Simulation summary

Q: What does DFT-HSE06 give for a free-standing 2D crystal of V2Ta2TeSe7?
A: The net magnetization is 0.3 Bohr magnetons per atom.

Task: estimate the DFT-PBE result for the (001) surface plane of Cu2Sb-type AlMnGe (P4/nmm) (11.7 Å film).
Answer: net magnetization 0.7 Bohr magnetons per atom

Q: What does DFT (LDA) give for the (010) surface plane of MnNb (Cmmm) (6.7 Å film)?
A: The net magnetization is 0.4 Bohr magnetons per atom.

Q: What does DFT-PBE give for the (11-20) surface plane of Mn2SbBi (P-6m2) (6.3 Å film)?
A: The net magnetization is 1.8 Bohr magnetons per atom.

Task: estimate the DFT-PBEsol result for the (10-10) surface plane of AlCo (R-3m) (4.6 Å film).
Answer: net magnetization 0.4 Bohr magnetons per atom

Task: estimate the DFT-PBEsol result for a (11-20) film of NiCu (about 7 Å thick ({110} on the underlying cubic axes)).
Answer: net magnetization 0.2 Bohr magnetons per atom

Task: estimate the DFT-PBEsol result for CoSnO3 (R-3).
Answer: net magnetization 0.6 Bohr magnetons per atom

Task: estimate the PBE+D3(BJ) result for a free-standing 2D crystal of VHf2S6 (C2/m) (2 layers).
Answer: net magnetization 0.1 Bohr magnetons per atom

Q: What does WC give for VP2O7 (P21)?
A: The net magnetization is 0.1 Bohr magnetons per atom.

Q: What does DFT-PBEsol give for the (111) surface plane of L12 Fe3Ge (4.1 Å film)?
A: The net magnetization is 1.7 Bohr magnetons per atom.

Q: What does DFT (LDA) give for the (100) surface plane of D022 Al3V (I4/mmm) (7.5 Å film)?
A: The net magnetization is 0.1 Bohr magnetons per atom.

Q: What does DFT-r2SCAN give for CrZrCN (P3m1)?
A: The net magnetization is 0.6 Bohr magnetons per atom.

Q: What does DFT-PBEsol give for the (110) surface plane of B2 CoFe (Pm-3m) (9.9 Å film)?
A: The net magnetization is 2.2 Bohr magnetons per atom.

Task: estimate the r2SCAN+rVV10 result for the (110) surface plane of Co2PdPt (Pmmm) (8.7 Å film).
Answer: net magnetization 1.2 Bohr magnetons per atom

Task: estimate the DFT-r2SCAN result for W4CrMoN6 (P1).
Answer: net magnetization 0.2 Bohr magnetons per atom

Q: What does DFT-r2SCAN give for CoTi (Pm-3m) (remark: not the ground state)?
A: The net magnetization is 0.4 Bohr magnetons per atom.